Calculated properties

We ran PBEsol on cubic ThSi (thorium monosilicide) (Fm-3m, cubic) and found that its crystal density is 8.13 g/cm^3, its formation energy with respect to competing phases is 126 meV per atom and its DOS at EF is 0.34 per eV per atom. As measured, ThSi (B27, Pnma) has a density of 9.03 g/cm³ (calculated from lattice constants, X-ray). We ran r2SCAN+rVV10 on Cs6Li5AlAs2Te2Se2 (Ibam) and found that its crystal density is 4.31 g/cm^3, its formation energy with respect to competing phases is 15 meV per atom and its cohesive energy of the solid is 2.98 eV atom⁻¹. When chalcopyrite AgAlSe2 (I-42d) is calculated with r2SCAN, the crystal density is 4.94 g/cm^3, the formation energy with respect to competing phases is -49 meV per atom and the cohesive energy of the solid is 3.62 eV atom⁻¹. When it is measured, the density is 5.07 g/cm³ (chalcopyrite, X-ray). When tetragonal AsCo4Fe2Si (P4/mmm, tetragonal) is calculated with r2SCAN, the crystal density is 8.15 g/cm^3, the formation energy with respect to competing phases is 95 meV per atom, the cohesive energy of the solid is 4.69 eV atom⁻¹ and the DOS at EF is 0.32 per eV per atom. We ran r2SCAN on Mn15FeV4N20 (P4/m) and found that its crystal density is 6.21 g/cm^3, its formation energy with respect to competing phases is 47 meV per atom, its cohesive energy of the solid is 4.86 eV atom⁻¹ and its DOS at EF is 0.34 per eV per atom. When Mn2FeGa2Al (Pmm2) is calculated with r2SCAN, the crystal density is 6.75 g/cm^3, the formation energy with respect to competing phases is 9 meV per atom, the cohesive energy of the solid is 3.63 eV atom⁻¹ and the DOS at EF is 0.28 per eV per atom. When orthorhombic In2NiY (Cmcm, orthorhombic) is calculated with r2SCAN, the crystal density is 7.58 g/cm^3, the formation energy with respect to competing phases is -19 meV per atom, the cohesive energy of the solid is 3.92 eV atom⁻¹ and the DOS at EF is 0.35 per eV per atom. When B1 calcium monoselenide is calculated with r2SCAN, the crystal density is 3.78 g/cm^3, the formation energy with respect to competing phases is -388 meV per atom and the cohesive energy of the solid is 4.63 eV atom⁻¹. As measured, it has a density of 3.82 g/cm³ and a cohesive energy of 776 kJ/mol (heats of formation).